First-principles data

## calcium platinum silicide (CaPtSi3) [I4mm], negative charge carriers (e⁻)
r²SCAN + SOC results
remark: The undoped crystal's own electrons and holes change the coefficient by 10 μV/K or more up to 10²¹ per cm³ at 300 K, up to 10²¹ at 600 K and up to 10²¹ at 900 K, and the second set's often at heavier doping and lower temperature too. Those values hang on the overlap, and on giving electrons and holes the same relaxation time
S at carrier concentration 1e+18 cm⁻³ and T = 600 K: -2 μV K⁻¹
S at carrier concentration 1e+19 cm⁻³ and T = 600 K: -2 μV K⁻¹
S at carrier concentration 1e+20 cm⁻³ and T = 600 K: -2 μV K⁻¹
S at carrier concentration 1e+21 cm⁻³ and T = 600 K: -3 μV K⁻¹

## intermetallic BaMg3Sn2 [C2/m], negative charge carriers (e⁻)
HSE06 + SOC results
S at carrier concentration 1e+18 cm⁻³ and T = 600 K: 18 μV K⁻¹
S at carrier concentration 1e+19 cm⁻³ and T = 600 K: 18 μV K⁻¹
S at carrier concentration 1e+20 cm⁻³ and T = 600 K: 16 μV K⁻¹
S at carrier concentration 1e+21 cm⁻³ and T = 600 K: -11 μV K⁻¹

## MgCdSi2As4 [I-4], holes
r²SCAN + SOC results
S at carrier concentration 1e+18 cm⁻³ and T = 600 K: 610 μV K⁻¹
S at carrier concentration 1e+19 cm⁻³ and T = 600 K: 416 μV K⁻¹
S at carrier concentration 1e+20 cm⁻³ and T = 600 K: 249 μV K⁻¹
S at carrier concentration 1e+21 cm⁻³ and T = 600 K: 121 μV K⁻¹

## wurtz-kesterite Li2S4SnZn, negative charge carriers (e⁻)
r²SCAN + SOC results
S at carrier concentration 1e+18 cm⁻³ and T = 600 K: -524 μV K⁻¹
S at carrier concentration 1e+19 cm⁻³ and T = 600 K: -331 μV K⁻¹
S at carrier concentration 1e+20 cm⁻³ and T = 600 K: -179 μV K⁻¹
S at carrier concentration 1e+21 cm⁻³ and T = 600 K: -100 μV K⁻¹

## B2BaGeSe6 [P1], negative charge carriers (e⁻)
HSE06 + SOC results
S at carrier concentration 1e+18 cm⁻³ and T = 600 K: -724 μV K⁻¹
S at carrier concentration 1e+19 cm⁻³ and T = 600 K: -526 μV K⁻¹
S at carrier concentration 1e+20 cm⁻³ and T = 600 K: -328 μV K⁻¹
S at carrier concentration 1e+21 cm⁻³ and T = 600 K: -134 μV K⁻¹

## orthorhombic O12W3Y2 [Pbcn], holes
hybrid DFT (HSE06) results
remark: The holes are so heavy that they may hop rather than move in bands, which the calculation assumes
S at carrier concentration 1e+18 cm⁻³ and T = 600 K: 813 μV K⁻¹
S at carrier concentration 1e+19 cm⁻³ and T = 600 K: 615 μV K⁻¹
S at carrier concentration 1e+20 cm⁻³ and T = 600 K: 416 μV K⁻¹
S at carrier concentration 1e+21 cm⁻³ and T = 600 K: 221 μV K⁻¹

## Ba2SrWO6 [R-3], electrons
r²SCAN + SOC results
S at carrier concentration 1e+18 cm⁻³ and T = 600 K: -685 μV K⁻¹
S at carrier concentration 1e+19 cm⁻³ and T = 600 K: -486 μV K⁻¹
S at carrier concentration 1e+20 cm⁻³ and T = 600 K: -291 μV K⁻¹
S at carrier concentration 1e+21 cm⁻³ and T = 600 K: -119 μV K⁻¹

## BiCuSe2 [Pnma], electrons
r²SCAN + SOC results
remark: The undoped crystal's own electrons and holes change the coefficient by 10 μV/K or more up to 10¹⁹ per cm³ at 600 K and up to 10²⁰ at 900 K, and the second set's often at heavier doping and lower temperature too. Those values hang on the gap, and on giving electrons and holes the same relaxation time. r2SCAN usually makes a gap too narrow. HSE06 gives these bands a gap of 0.75 eV
S at carrier concentration 1e+18 cm⁻³ and T = 600 K: -240 μV K⁻¹
S at carrier concentration 1e+19 cm⁻³ and T = 600 K: -378 μV K⁻¹
S at carrier concentration 1e+20 cm⁻³ and T = 600 K: -298 μV K⁻¹
S at carrier concentration 1e+21 cm⁻³ and T = 600 K: -128 μV K⁻¹

## S3SeZn4 [R3m], holes
r²SCAN + SOC results
S at carrier concentration 1e+18 cm⁻³ and T = 600 K: 542 μV K⁻¹
S at carrier concentration 1e+19 cm⁻³ and T = 600 K: 346 μV K⁻¹
S at carrier concentration 1e+20 cm⁻³ and T = 600 K: 166 μV K⁻¹
S at carrier concentration 1e+21 cm⁻³ and T = 600 K: 62 μV K⁻¹

## sodium platinum hydride (Na2PtH4) [I4/mmm], negative charge carriers (e⁻)
r²SCAN + SOC results
S at carrier concentration 1e+18 cm⁻³ and T = 600 K: -513 μV K⁻¹
S at carrier concentration 1e+19 cm⁻³ and T = 600 K: -317 μV K⁻¹
S at carrier concentration 1e+20 cm⁻³ and T = 600 K: -138 μV K⁻¹

## half-Heusler BiLuNi, holes
HSE06 + SOC results
S at carrier concentration 1e+18 cm⁻³ and T = 600 K: -15 μV K⁻¹
S at carrier concentration 1e+19 cm⁻³ and T = 600 K: 22 μV K⁻¹
S at carrier concentration 1e+20 cm⁻³ and T = 600 K: 108 μV K⁻¹

## F4LiSb [P2_13], negative charge carriers (e⁻)
HSE06 + SOC results
S at carrier concentration 1e+18 cm⁻³ and T = 600 K: -802 μV K⁻¹
S at carrier concentration 1e+19 cm⁻³ and T = 600 K: -604 μV K⁻¹
S at carrier concentration 1e+20 cm⁻³ and T = 600 K: -405 μV K⁻¹
S at carrier concentration 1e+21 cm⁻³ and T = 600 K: -204 μV K⁻¹